Calculated properties

| formula | case | theory | remark | result |
|---|---|---|---|---|
| bare TiSi2 (001) substrate (C54 phase) | surface Ti atom (bonded to 8 Si, and to N of the adsorbate; 0.1 Å above the adsorbate-free surface's top heavy atom; one of 2 alike) beside intact adsorbed Ti(NMe2)4, surface concentration Γ = 0.64 nm⁻² | PBEsol ΔSCF on r2SCAN+rVV10 geometries | its lab check passed, but had no case like this; the thin slab distorts; the surface is metastable, as it has a lower form; partly dissociated, with a bond stretched by over 18% | core-level Ti 2p3/2 binding-energy shift (relative to the substrate's own line) 0.76 eV |
| bare, unpassivated (100) TiN | surface Ti atom (bonded to 5 N, and to N of the adsorbate; 0.2 Å above the adsorbate-free surface's top heavy atom) beside the adsorbed product of the step SiH3(NiPr2) → SiH3* + NiPr2*, surface concentration Γ = 0.86 nm⁻² | PBEsol ΔSCF on r2SCAN+rVV10 geometries | its lab check passed, but had no case like this; the product may have lower forms | core-level Ti 2p3/2 binding-energy shift (relative to the substrate's own line) 0.47 eV |
| bare anatase-phase TiO2 (101) substrate | surface Ti atom (bonded to 5 O, and to S of the adsorbate; 0.8 Å below the adsorbate-free surface's top heavy atom) beside intact adsorbed BuSH, surface concentration Γ = 0.86 nm⁻² | HSE06 ΔSCF on r2SCAN+rVV10 geometries | its lab check passed, but had no case like this; less sure for a transition metal in a compound | core-level Ti 2p3/2 binding-energy shift (relative to the substrate's own line) -0.21 eV |
| adsorbate-free Al(111) | Ti atom (in Cl3Ti; bonded to 3 Cl, and to 4 Al of the surface) of the adsorbed product of the step TiCl4 → TiCl3* + Cl*, surface concentration Γ = 0.91 nm⁻² | r2SCAN ΔSCF on r2SCAN+rVV10 geometries | not checked against measurements; the product may have lower forms; less sure for a transition metal in a compound | core-level Ti 2p3/2 binding-energy shift (relative to Ti bonded to 4 Cl in gaseous TiCl4, after adding the adsorbate-free surface's work function) -7.05 eV; initial-state part of the Ti 2p3/2 shift (relative to Ti bonded to 4 Cl in gaseous TiCl4, after adding the adsorbate-free surface's work function) -2.39 eV; final-state (screening) part of the Ti 2p3/2 shift (relative to Ti bonded to 4 Cl in gaseous TiCl4, after adding the adsorbate-free surface's work function) -4.66 eV |
| pristine α-Al2O3(0001) | Ti atom (bonded to 4 I, and to 3 O of the surface) of intact adsorbed TiI4, surface concentration Γ = 0.73 nm⁻² | r2SCAN ΔSCF on r2SCAN+rVV10 geometries | not checked against measurements; partly dissociated, with a bond stretched by over 18%; at best metastable, as a reacted form is lower; less sure, as electrons probably drifted into a level that the hole pulls down; less sure for a transition metal in a compound | core-level Ti 2p3/2 binding-energy shift (relative to Ti bonded to 4 I in gaseous titanium tetraiodide) -0.70 eV; final-state (screening) part of the Ti 2p3/2 shift (relative to Ti bonded to 4 I in gaseous titanium tetraiodide) -1.29 eV |
| β-Si3N4(0001) (6.0 NH2/nm², 6.0 NH/nm²) | Ti atom (bonded to 4 O, and to N of the surface) of intact adsorbed Ti(OMe)4, surface concentration Γ = 0.67 nm⁻² | r2SCAN ΔSCF on r2SCAN+rVV10 geometries | not checked against measurements; less sure, as electrons probably drifted into a level that the hole pulls down; less sure for a transition metal in a compound | core-level Ti 2p3/2 binding-energy shift (relative to Ti bonded to 4 O in gaseous Ti(OMe)4) -1.31 eV; final-state (screening) part of the Ti 2p3/2 shift (relative to Ti bonded to 4 O in gaseous Ti(OMe)4) -1.08 eV |
| Ir(111), with a quarter layer of O in fcc hollows (2×2) | Ti atom (bonded to 4 O, and to O of the surface) of intact adsorbed Ti(OMe)4, coverage 0.98 per nm² | r2SCAN ΔSCF on r2SCAN+rVV10 geometries | not checked against measurements; a bond of the surface opens; less sure for a transition metal in a compound | core-level Ti 2p3/2 binding-energy shift (relative to Ti bonded to 4 O in gaseous Ti(OMe)4, after adding the adsorbate-free surface's work function) -1.09 eV; initial-state part of the Ti 2p3/2 shift (relative to Ti bonded to 4 O in gaseous Ti(OMe)4, after adding the adsorbate-free surface's work function) 1.66 eV; final-state (screening) part of the Ti 2p3/2 shift (relative to Ti bonded to 4 O in gaseous Ti(OMe)4, after adding the adsorbate-free surface's work function) -2.75 eV |